Mo3WN4 (space group P-6m2)
functional: HSE06 hybrid DFT
volume per atom: 9.9 Å³ per atom

Ir2Si (space group P-62m), on the lattice of Pt2Si
functional: r2SCAN meta-GGA
average distance from each atom to its closest neighbor: 2.411 Å
average Ir-site bond length (first coordination sphere): 2.684 Å

InGa₄P₂As₃ (space group R3m), +2.4% biaxial strain in the (0001) plane
functional: MACE-MPA-0 (machine-learned potential)
remark: without LO-TO splitting
highest-frequency Γ mode without LO–TO splitting: 341 cm-1

Nb2VFe3Ir3Ni3 (space group P-1)
functional: GGA-PBEsol
remark: doubtful
net magnetization: 0.39 μB per atom

CdAlBiTe (space group R3m)
functional: r2SCAN meta-GGA
a-axis length: 4.547 Å
cell parameter along the c axis: 22.50 Å
density ρ: 5.885 g cm⁻³
average distance from each atom to its closest neighbor: 2.735 Å

Ba₂CaAl (space group P4/mmm)
functional: r2SCAN+SOC
E_form: -0.06 eV/atom

In₇NAs₆ (space group R3m)
functional: GGA-PBEsol
E_form: -0.06 eV/atom

Cs₃Ag₃Sb₂ (space group R3̄m)
functional: HSE06 hybrid DFT
theoretical E_gap: 1.85 eV